Simulation summary

We ran MACE-MPA-0 (machine-learned potential) on ordered Cd0.5Zn0.5MnTe2 (Cm, #8) and found that its formation energy is -0.3 eV/atom.
When HfMo3N6Nb2 (P3m1, #156) (-3% [1-100] uniaxial strain) is calculated with PBEsol, the volume is 10 Å³/atom.
Experimentally, C (diamond, Fd-3m) at ambient pressure has a band gap of 5.45 eV (298 K). We ran r²SCAN+rVV10 on cubic diamond (C) (under 1.5 GPa) and found that its computed band gap is 4.3 eV.
When Ag2InNbO5 (P4mm, #99) is calculated with CHGNet 0.3.0 (machine-learned potential) (remark: without LO-TO splitting), the highest zone-center phonon is 840 cm-1.
When a 2D form of ordered WSe1.5S0.5 (-2% in-plane biaxial strain) is calculated with GFN1-xTB (tight binding), the lowest optical phonon at the zone centre (negative if imaginary) is 95.49 cm⁻¹.
We ran r2SCAN on C4DyLaRu6 (P6/mmm, #191) (+1.2% (11-20) biaxial strain) and found that its density of states within about 0.4 eV of the Fermi level is 0.468 states/eV per atom, its spin polarisation near the Fermi level is -19.02 % and its largest spin moment on one atom is 4.862 μB.
We ran PBE+D3(BJ) on Cs2PbSnBr6 (P4/mmm) (+3.6% uniaxial strain along [100]) and found that its computed smallest direct gap is 1.015 eV.
When spinel Mg2O4V (spin-paired calculation) is calculated with PBEsol, the volume is 10 Å³/atom.
We ran LDA on CuGeS5Sb2 (P3m1, #156) (+1% (0001) biaxial strain) and found that its computed band gap is 0.0 eV.
We ran r²SCAN+rVV10 on ordered Mg0.5Cd0.5CuO2 (P4mm, #99) (under 5 GPa) and found that its density of states within about 0.2 eV of the Fermi level is 0.240 states/eV per atom.
When BaBr2 (Pnma) at ambient pressure is measured, the refractive index is 1.75 (single value). We ran PBEsol on PbCl2-type BaBr2 (under 2 GPa) and found that its lowest optical phonon at the zone centre (negative if imaginary) is 37.38 cm⁻¹, its mean electronic relative permittivity is 4.025 and its long-wavelength refractive index (mean over directions) is 2.006.
When In4Se3S (P3m1) is calculated with PBE+D3(BJ), the lowest optical phonon at the zone centre (negative if imaginary) is 18.57 cm⁻¹.